r2SCAN meta-GGA predicts that Sn incorporated on the Zr sublattice in ZnZr2N (R-3m) (substitution level 1/14) has a lattice parameter a of 3.262 Å, a c lattice constant of 21.16 Å, an average distance from the dopant site to its 3 nearest neighbors of 2.654 Å and a volumetric strain based on volume per atom of 1.084 %.

TASK gives a free-standing 2D crystal of ordered GaSe0.5S0.5 (Cm) (layer count 2) (remark: doubtful) an electron affinity χ of 2.97 eV.

HSE06 hybrid DFT predicts that a neutral Ni-on-As antisite in NiBiAsO5 (P-1) (32-atom cell) has a calculated highest occupied to lowest unoccupied eigenvalue gap of 1.710 eV, a total spin moment per cell of 9 Bohr magnetons and a largest local magnetic moment (spin contribution) of 1.999 Bohr magnetons.

PET-OMat-S (machine-learned potential) gives Sb incorporated on the W sublattice (site 3 of 3) in W3V2C2N3 (P3m1) (substitution level 1/12) an energy of substitution of 5.70 eV.

DFT (PBEsol) gives TaTlSe3 (Pnma) a volume per atom of 25.0 Å³ per atom.

HSE06 hybrid DFT gives a (110)-oriented Rh3Ir surface (Pmmm) (10.9 Å thick) a work function Φ of 5.20 eV.

r2SCAN meta-GGA gives Si incorporated on the Al sublattice (next to 3 Al, 12 Fe and 1 Nb) in Al3Fe8Nb (P3m1) (substitution level 1/9) a lattice parameter a of 4.802 Å, a c lattice constant of 7.737 Å, an average distance from the dopant site to its 16 nearest neighbors of 2.822 Å and a volumetric strain based on volume per atom of -0.428 %.

r2SCAN meta-GGA predicts that a neutral N vacancy (next to 6 In) in YSc2In3N6 (P4/mmm) (48-atom cell, from the pure elements) (remark: doubtful) has a defect formation enthalpy ΔH_f of 1.81 eV.

HSEsol predicts that a (11-20)-oriented InNb4C2Se surface (P-6m2) (4.8 Å thick) has a calculated band gap of 0.00 eV.

r2SCAN meta-GGA gives a neutral O vacancy (site 1 of 3) in theta-Al2O3 (C2/m) (30-atom cell) an avg. 1NN radial relaxation around the defect (+ outward, − inward) of -0.070 Å and a maximum host-atom displacement of 0.141 Å.

PET-OMAD-S (machine-learned potential) predicts that a (001)-oriented In3Ir surface (Cmcm) (8.7 Å thick) has a specific surface energy of 0.97 J m-2.

AM05+U predicts that Zn3BeSe2S2 (Cmm2) has a B_0 of 73 GPa.

HISS predicts that InNi3 (Pm-3m) (remark: doubtful: the run may have ended in a false, metastable or unconverged electronic or spin state) has a largest local magnetic moment (spin contribution) of 0.570 Bohr magnetons.

DFT (PBEsol) gives SnNi6GeSe8 (Imm2) a volume per atom of 19.9 Å³ per atom.

r2SCAN+SOC gives a neutral Si vacancy (8-fold site) in Sr3Si5 (P31m) (48-atom cell) a near-Fermi-level density of states (DOS, window half-width ≈ 0.4 eV) of 0.286 states/eV per atom.

r2SCAN+D3(BJ)-ATM gives neutral antisite S on the Ti sublattice (site 2 of 2) in ordered Zr0.2Ti0.8S2 (P-3m1) (pure-element reservoirs, 45-atom supercell) a defect formation enthalpy ΔH_f of 5.84 eV.

r2SCAN meta-GGA predicts that a neutral Hf vacancy in HfTiSi (P31m) (27-atom cell) has an avg. 1NN radial relaxation around the defect (+ outward, − inward) of -0.020 Å and a maximum host-atom displacement of 0.133 Å.

HSEsol predicts that PtSnTe (Pca21) has a calculated direct band gap of 0.372 eV.

r2SCAN meta-GGA gives CdGePAs (I212121) a B_0 of 67 GPa.

DFT (PBEsol) predicts that SrAuP (P-6m2) (remark: without LO-TO splitting) has a top zone-centre optical mode of 238 cm^-1.

SCAN+rVV10 predicts that a free-standing 2D crystal of ZrHf2S4Te2 (C2/m) (layer count 2) has a VBM depth below vacuum of 5.19 eV.

HSE06 hybrid DFT predicts that a neutral vacancy on the Ge sublattice (site 2 of 8) in ordered Sn0.4375Si0.0625Ge0.5 (P1) (supercell size: 32 atoms) has a calculated highest occupied to lowest unoccupied eigenvalue gap of 0.000 eV.

HSE06 hybrid DFT predicts that a (010)-oriented NbTa4Ti2 surface (P-1) (12.2 Å thick) has a calculated band gap of 0.00 eV.

DFT (PBEsol) gives As substituting for P in KZnP (P63/mmc) (1 in 8) an energy of substitution of 0.07 eV.